First-principles data

HISS run on L12 CoPt₃, Ni_Co center, 1 of 8 replaced (remark: doubtful: the cells may be in different spin or electronic states, so their differences needn't come from the stated change) finished: net spin magnetisation per cell = 26.8 Bohr magnetons
PBEsol+D3 run on rhombohedral CdMgO₆Sn₂ (R3) finished: calculated VBM–CBM gap = 1.75 eV
r²SCAN run on monoclinic Ag₂Mg₃Sr₂ (C2/m), Au_Mg center (next to 4 Ag and 2 Mg), 1 of 12 replaced finished: density of electronic states g(E) within roughly 0.4 eV on either side of the Fermi level = 0.500 states/eV per atom
vdW-DF-C09 run on rhombohedral LaP₂Y (R3̄m), (112̄0) surface, d_slab = 10.2 Å finished: vacuum work function = 3.36 eV
r²SCAN run on CoV (Pm-3m), (110) surface, 10.1 Å film (remark: doubtful) finished: surface energy = 2.81 J/m²
LAK run on orthorhombic Ag₅Mg₅Sr₂ (Pmmm) finished: density of electronic states g(E) within roughly 0.4 eV on either side of the Fermi level = 0.486 states/eV per atom
r2SCAN+D3(BJ) run on tetragonal Mg₂Pd₉Ti (P4/mmm), V_Pd[0] center (site 2 of 4), supercell size: 48 atoms finished: density of electronic states g(E) within roughly 0.4 eV on either side of the Fermi level = 0.760 states/eV per atom
r²SCAN run on AlCTa₂ MAX phase (P6₃/mmc), (101̄0) surface, d_slab = 10.6 Å finished: density of electronic states g(E) within roughly 0.2 eV on either side of the Fermi level = 0.426 states/eV per atom
r2SCAN+SOC run on triclinic Ga₅HfMg₂ (P1̄), Gaᵢ[0] center, supercell size: 32 atoms (remark: doubtful) finished: density of electronic states g(E) within roughly 0.4 eV on either side of the Fermi level = 0.316 states/eV per atom
PET-MAD-S 1.6 (machine-learned potential) run on triclinic Pb₄S₂Sn₃Te₅ (P1), Al_Sn center (next to 3 S and 3 Te), 1 of 6 replaced finished: substitution energy = -0.68 eV
r²SCAN run on S₆Se₂Sn₃Ta, V_Sn[0] center (next to 6 S) in a sheet, supercell size: 36 atoms (remark: doubtful) finished: vacuum work function = 6.38 eV
LDA run on cubic AuMg₇ (Fm3̄m), Mn_Mg center (next to 12 Mg), 1 of 56 replaced finished: DOS spin polarization near E_F = -1.59 %, largest local magnetic moment (spin contribution) = 3.097 Bohr magnetons
optB88-vdW run on NiAs-type palladium monotelluride, Pdᵢ[0] center, supercell size: 32 atoms finished: density of electronic states g(E) within roughly 0.4 eV on either side of the Fermi level = 0.534 states/eV per atom
HSE run on tetragonal AlAuTi (I4mm), (110) surface, d_slab = 6.2 Å finished: vacuum work function = 4.34 eV
HSE12s run on rhombohedral potassium lanthanum sulfide (R3̄m), (112̄0) surface, d_slab = 4.2 Å finished: E_vac − E_CBM = 1.66 eV
SevenNet-l3i5+D3(BJ) (machine-learned potential) run on C54 Al₂Ru, Pb_Al center, 1 of 32 replaced finished: substitution energy = 2.95 eV
HSE run on WMo2Se4Te2, Bi substituting for Se (site 2 of 4) in a sheet, 1 in 12 (remark: doubtful) finished: IP = 5.69 eV
SCAN+rVV10 run on orthorhombic AgAl₆NiTi₄ (Imm2), Oᵢ[0] center, 24-atom supercell, referenced to the pure elements (remark: doubtful: it includes the strain energy of another functional's geometry) finished: formation energy E_f = -2.99 eV
rev-vdW-DF2 run on monoclinic Au₃GaInSb (P2₁/m), (100) surface, d_slab = 7.7 Å finished: calculated VBM–CBM gap = 0.00 eV
PET-OMat-S (machine-learned potential) run on trigonal AlNb₃V₈ (P3m1), W_V center (site 2 of 4), 1 of 24 replaced finished: substitution energy = 0.04 eV
GGA-PBEsol run on cubic manganese ditelluride (Pa3̄), Fe_Mn center, 1 of 8 replaced (remark: doubtful) finished: density of electronic states g(E) within roughly 0.4 eV on either side of the Fermi level = 0.829 states/eV per atom, DOS spin polarization near E_F = -65.75 %, net spin magnetisation per cell = 7.625 Bohr magnetons, largest local magnetic moment (spin contribution) = 1.444 Bohr magnetons
WC run on monoclinic As₃Bi₂La₆Sb (C2/m) (remark: doubtful: it includes the strain energy of another functional's geometry) finished: enthalpy of formation = -1.28 eV per atom
r2SCAN+rVV10 run on monoclinic Lu₂MgO₆Ti (P2₁/c) finished: volume = 10.8 Å^3/atom
vdW-DF3-opt1 run on rhombohedral Sc₂SiTe (R3̄m), (101̄0) surface, d_slab = 6.8 Å finished: density of electronic states g(E) within roughly 0.2 eV on either side of the Fermi level = 0.886 states/eV per atom
OFR2 run on NiCo3 (Pm-3m) finished: volume = 10.4 Å^3/atom
GGA-PBEsol run on KPbF2Br (Cmcm), (100) surface, 8.9 Å film finished: surface energy = 0.31 J/m²
r²SCAN run on B2 cobalt monoaluminide, Cr_Co center, 1 of 16 replaced (remark: doubtful) finished: lattice parameter a = 2.845 Å, average distance from the dopant site to its 8 nearest neighbors = 2.537 Å, relative change in volume per atom = 2.288 %
MS-B86bl run on trigonal In₃PSb₂ (P3̄m1) (remark: doubtful) finished: density of electronic states g(E) within roughly 0.2 eV on either side of the Fermi level = 0.437 states/eV per atom
SevenNet-0+D3(BJ) (machine-learned potential) run on CdSbO2F (P21/m) (remark: without LO-TO splitting) finished: top zone-centre optical mode = 618 cm-1
N12 run on Ti2VRuO6 (R3), neutral Ti vacancy (site 2 of 2), 40-atom cell finished: density of electronic states g(E) within roughly 0.4 eV on either side of the Fermi level = 0.462 states/eV per atom, DOS spin polarization near E_F = 63.54 %, net spin magnetisation per cell = 7.998 Bohr magnetons, largest local magnetic moment (spin contribution) = 1.823 Bohr magnetons
BEEF-vdW run on Pt5SnSb (P4/mmm) finished: density of electronic states g(E) within roughly 0.4 eV on either side of the Fermi level = 0.382 states/eV per atom
rev-vdW-DF2 run on tetragonal zirconium monosulfide (P4/nmm), (100) surface, d_slab = 16.1 Å (remark: doubtful: it includes the strain energy of another functional's geometry) finished: surface energy = 1.44 J/m²